When a defect pair of Al incorporated on the Zr sublattice and F incorporated on the O sublattice (Al_Zr–F_O) in hafnium zirconate (Pc, No. 7) (polar orthorhombic phase, Hf and Zr in alternate (001) planes, charge +1, spin 1/2, on the O site with 2 Hf and 1 Zr at a mean 2.11 Å, about C1 symmetry, nucleus: Zr with 7 O at 2.08 to 2.26 Å, 3.6 Å from the atom with the most spin) is calculated with PBEsol on HSE06 geometries (remark: a lower, rearranged state exists), the quadrupole coupling eQVzz/h of ⁹¹Zr is -15.5 MHz and the net spin on the atom (in its Voronoi cell) is 0.000 electrons.

We ran DD-PBE0 on HSE06 geometries on a defect pair of Ga incorporated on the Zr sublattice and Sc incorporated on the Zr sublattice (Ga_Zr–Sc_Zr) in monoclinic zirconium(IV) oxide (charge -1, spin 1/2, about C1 symmetry, nucleus: Zr with 7 O at 2.05 to 2.29 Å, 4.75 Å from the atom with the most spin) (remark: this charge is never the stable one) and found that its quadrupole coupling eQVzz/h of ⁹¹Zr is -27.8 MHz and its net spin on the atom (in its Voronoi cell) is 0.001 electrons.